{"compound": "orthorhombic YTiNi intermetallic", "space_group": "Pnma, no. 62", "method": "PBEsol", "mean density of states in a window of roughly ±0.4 eV centred on E_F [states/eV per atom]": 1.049, "VRH shear modulus G [GPa]": 24.83, "VRH Young's modulus [GPa]": 68.49, "Poisson's ratio (Hill)": 0.379, "longitudinal wave velocity of the polycrystalline aggregate [km s⁻¹]": 4.658, "shear sound speed (polycrystalline) [km s⁻¹]": 2.056}